Calculated properties

Calculations on Sc₈AgAu₃Hg₂Al₂ (Cm, monoclinic) with r2SCAN yield an average distance d_avg from Ag to the 14 nearest atoms of 3.158 angstrom and an average distance d_avg from Au to the 14 nearest atoms of 3.172 angstrom.